Calculated properties

Calculations on Ni3RhAg2Cu6 (I4mm) with HSE06 (remark: doubtful: it includes the strain energy of another functional's geometry) yield an energy of mixing from Rh2AgCu3 and Ni2AgCu3 in the P4/mmm structure of -76.43 meV/atom.